Computed values

PbAl5Ba5 [P-6m2, #187], neutral lead self-interstitial (Pb_{i}), 33-atom cell, μi = μi(pure element) by MACE-MPA-0 (machine-learned potential) -> defect formation energy 0.57 eV
Ta2MoCo [Fm-3m], (110) surface, 4.5 Å film by EAM (force field) -> surface energy 2.00 J/m2
Al2YN3 [Cmc21, #36], zinc incorporated on the aluminum sublattice (Zn_{Al}), Zn doping level: 25% by HSEsol -> calculated widest gap near the Fermi level 2.462 eV, calculated gap between filled and empty levels 0.344 eV, net spin moment of the cell 1 μB, largest spin moment on one atom 0.298 μB
SnHfSr2O6 [I4/m, #87], (100) slab, 8.5 Å thick by RPBE -> electron affinity 2.80 eV